Simulation summary

Task: estimate the r2SCAN+SOC result for sodium substituting for strontium (Na$_{\mathrm{Sr}}$) (next to 3 Au and 4 Cu) in Au1 Cu1 Sr2 (No. 11) (1 in 16) (remark: doubtful: it includes the strain energy of another functional's geometry).
Answer: substitutional energy 0.69 eV

Q: What does rVV10 give for antimony substituting for tellurium (Sb$_{\mathrm{Te}}$) (site 2 of 5) in ordered W$_{0.25}$Mo$_{0.75}$Se$_{0.75}$Te$_{1.25}$ (No. 1) (1 in 10) (remark: doubtful: it relaxed to a cell whose proportions differ from the given one's by over 8%)?
A: The substitutional energy is 0.98 eV.

Q: What does DFT (LDA) give for copper substituting for cadmium (Cu$_{\mathrm{Cd}}$) (site 1 of 3) in Cd3 Mg2 S6 Zn1 (No. 156) (1 in 12) (remark: doubtful: it includes the strain energy of another functional's geometry)?
A: The substitutional energy is 1.59 eV.

Q: What does r2SCAN+rVV10 give for Se substituting for C in AgNCO (P21/m) (1 in 8)?
A: The substitutional energy is 2.63 eV.

Task: estimate the DFT-r2SCAN result for bromine substituting for fluorine (Br$_{\mathrm{F}}$) (next to 2 Cu) in Cu1 F5 Hg1 (No. 2) (1 in 20) (remark: doubtful: it includes the strain energy of another functional's geometry).
Answer: substitutional energy 2.04 eV

Task: estimate the DFT-r2SCAN result for phosphorus substituting for carbon (P$_{\mathrm{C}}$) (6-fold site) in Al8 C3 N4 (No. 166) (1 in 9).
Answer: substitutional energy 2.31 eV

Task: estimate the DFT-HSE06 result for titanium substituting for niobium (Ti$_{\mathrm{Nb}}$) (site 3 of 3) in Au1 Nb7 (No. 123) (1 in 28).
Answer: substitutional energy -0.13 eV

Task: estimate the DFT-r2SCAN result for hydrogen substituting for oxygen (H$_{\mathrm{O}}$) (site 2 of 2) in a sheet of Cl2 Mo1 O2 (1 in 8).
Answer: substitutional energy 3.38 eV

Q: What does SevenNet-l3i5 (machine-learned potential) give for phosphorus substituting for tellurium (P$_{\mathrm{Te}}$) in Ru1 Te2 Zr6 (No. 157) (1 in 6)?
A: The substitutional energy is -1.28 eV.

Task: estimate the r2SCAN+D3(BJ) result for chlorine substituting for bromine (Cl$_{\mathrm{Br}}$) (next to 1 Bi) in vacancy-ordered layered perovskite Cs$_{3}$Bi$_{2}$Br$_{9}$ (1 in 18) (remark: doubtful: it includes the strain energy of another functional's geometry).
Answer: substitutional energy -0.22 eV

Task: estimate the DFT-PBEsol result for vanadium substituting for molybdenum in beta-HfMo$_{2}$O$_{8}$ (1 in 8).
Answer: substitutional energy 1.18 eV

Q: What does DFT-HSE06 give for nitrogen substituting for sulfur (N$_{\mathrm{S}}$) in ordered Hf$_{2}$Se$_{0.5}$S$_{0.5}$ (No. 187) (1 in 4)?
A: The substitutional energy is 1.20 eV.

Task: estimate the rMS-RPBEl result for Nb substituting for W in TaWGeSi3 (P4mm) (1 in 4) (remark: doubtful: it includes the strain energy of another functional's geometry).
Answer: substitutional energy -0.69 eV

Q: What does MACE-MPA-0+D3(BJ) (machine-learned potential) give for cadmium substituting for aluminum (Cd$_{\mathrm{Al}}$) in Ag1 Al1 Se2 (No. 84) (1 in 8)?
A: The substitutional energy is 1.29 eV.

Q: What does DFT-HSE06 give for chromium substituting for silicon (Cr$_{\mathrm{Si}}$) in scheelite-type ZrSiO$_{4}$ (1 in 8)?
A: The substitutional energy is 3.31 eV.

Q: What does DFT-PBEsol give for copper substituting for silver (Cu$_{\mathrm{Ag}}$) (site 1 of 3) in Ag6 As2 Sr1 (No. 123) (1 in 24)?
A: The substitutional energy is 0.41 eV.